[r2SCAN+SOC] Ag11 Cu1 Sb1 Sn3 (space group Pmm2), neutral vacancy on the tin sublattice (V_Sn) (next to 12 Ag), 32-atom host supercell, chemical potentials taken from the elemental phases (remark: doubtful: it includes the strain energy of another functional's geometry): E_f = 1.02 eV
[r2SCAN meta-GGA] Co6 Mn1 P4 (space group P-6m2), neutral vacancy on the cobalt sublattice (V_Co) (11-fold site), periodic cell with 33 atoms: density of states N(E) averaged over approximately E_F ± 0.4 eV = 0.456 states/eV per atom, spin polarisation near the Fermi level = -20.98 %, total spin moment per cell = 14.6 μB, largest local magnetic moment (spin contribution) = 3.956 μB
[r2SCAN meta-GGA] Ag4 Ge1 S6 Si1 (space group P21): calculated E_gap = 1.52 eV
[DFT (PBEsol)] DyCo2Ge2 (space group I4/mmm): density of states N(E) averaged over approximately E_F ± 0.2 eV = 1.598 states/eV per atom, spin polarisation near the Fermi level = -56.86 %, largest local magnetic moment (spin contribution) = 4.727 μB
[HISS] As7 Ga8 P1 (space group R3), aluminum atom occupying a gallium lattice site (Al_Ga) (site 2 of 4), on 1 of 16 sublattice sites: calculated width of the largest electronic gap close to E_F = 0.466 eV, calculated electronic gap between occupied and empty levels = 0.466 eV
[r2SCAN meta-GGA] Sc5CoAg4 (space group P4/mmm), (101) surface, 9.6 Å film: density of states N(E) averaged over approximately E_F ± 0.2 eV = 0.782 states/eV per atom, spin polarisation near the Fermi level = -3.47 %, largest local magnetic moment (spin contribution) = 1.347 μB
[HSE06 hybrid DFT] Fe4 Ta1 Zn1 (space group F-43m), neutral interstitial nitrogen atom (N_i), 24-atom host supercell, chemical potentials taken from the elemental phases (remark: doubtful: it includes the strain energy of another functional's geometry): E_f = 1.71 eV
[MACE-MPA-0 (machine-learned potential)] Rb2O4ICl (space group C2/m): shear modulus (VRH average) = 8.80 GPa, E_VRH = 22.81 GPa, maximum phonon frequency at Γ (simulation cell) = 750.5 cm⁻¹, RbO2Cl–RbO2I mixing energy (Cmcm endmembers as reference) = 33.18 meV atom⁻¹, ν_H = 0.297, longitudinal sound velocity v_l (polycrystalline) = 2.908 km s⁻¹
[r2SCAN meta-GGA] Cd1 S1 Se1 Zn1 (space group Pmm2), neutral vacancy on the zinc sublattice (V_Zn) (site 3 of 3), 24-atom host supercell, chemical potentials taken from the elemental phases: E_f = 4.14 eV
[DFT (PBEsol)] Ru1 V2, (0001) film, ~13 Å slab cut parallel to {111} of the cubic parent structure, with Ta occupying the outermost V sites: density of states N(E) averaged over approximately E_F ± 0.2 eV = 0.804 states/eV per atom
[HSE06 hybrid DFT] Ag2 Mg1 Se4 Ti1 (space group I-4), neutral silver-on-titanium antisite defect (Ag_Ti), 32-atom host supercell, chemical potentials taken from the elemental phases (remark: doubtful: it includes the strain energy of another functional's geometry): E_f = 5.89 eV
[HSE12] AgCu2MnSe4 (space group I-42m), S substituting for Se, 25% S: total spin moment per cell = 2 μB, largest local magnetic moment (spin contribution) = 3.813 μB